Calculated properties

| Crystal | Space group | Functional | Result |
|---|---|---|---|
| SrFeO3 | C2/m | r2SCAN+U | degree of spin polarization of the current 100 % |
| sodium manganese protactinium selenide NaMnPaSe4 | Imma | r2SCAN+rVV10 | centre of gravity of the occupied Se 4p states with respect to the top of the valence band -2.40 eV |